First-principles data

- gas-phase ion-pair formation e⁻ + V(NMe2)3 → V(NMe2)2⁺ + NMe2⁻ + e⁻: r²SCAN-D4//ωB97X-D3(BJ) (remark: not checked against measurements) E$_{th}$ (thermochemical, 0 K) 8.42 eV
- HfCp(NMe2)3 adsorbed on bare W(110), coverage 0.88 per nm², intact: r²SCAN+rVV10 surface distortion energy 0.57 eV, adsorbate deformation energy 2.15 eV, ΔE$_{int}$ of the deformed adsorbate and slab -6.24 eV, adsorption energy contribution from nonlocal vdW correlation -1.50 eV
- gaseous CdI, name: cadmium monoiodide: ωB97X-D3(BJ) zero-point energy E$_{ZP}$ 0.012 eV, harmonic frequency 192 1/cm
- gaseous LaCl(OMe), name: chloro(methoxo)lanthanum: ωB97M-V//ωB97X-D3(BJ) (remark: not checked against measurements) adiabatic electron affinity (EA_a) 0.93 eV
- cubic nickel diphosphide in Pa-3, #205, r2SCAN structure: r2SCAN (remark: its Fermi surface is small, so slight doping could change this greatly; it has a gap, or nearly one, in some functional, so may be no metal) ρ₀ × λ, isotropic constant electron mean free path 213 ×10⁻¹⁶ Ω m²
- Zr(NEtMe)4 adsorbed on amorphous Al2O3 with 7.2 F per nm², coverage 0.45 per nm², intact: rev-vdW-DF2//r²SCAN+rVV10 (remark: not checked against measurements; one small patch, and a learned potential made the glass; the surface is metastable, as it has a lower form) E$_{slab}$+ads − E$_{slab}$ − E$_{ads}$,free -2.26 eV
- gas-phase reaction CaI2 → CaI + I: PBE0-D3(BJ) R(Ca-I_LG) in the reactant, LG = leaving group 2.820 Å, total Wiberg-Mayer bond order to the leaving ligand 0.45, relaxed bond force constant k$_{relaxed}$ for the bond that dissociates 108 N/m, Bader charge of the leaving ligand in the reactant -0.79 e, vertical electronic dissociation energy (unrelaxed fragments) 382 kJ/mol
- Co(CH3N(CH3)CH2CHN(CH3)CH3) adsorbed on Co(0001): rev-vdW-DF2 q$_{Bader}$(ads) -0.03 e, adsorbate-induced work function change, one adsorbate per 0.85 nm² -2.32 eV, ω$_{max}$ of the adsorbate (harmonic) 3034 1/cm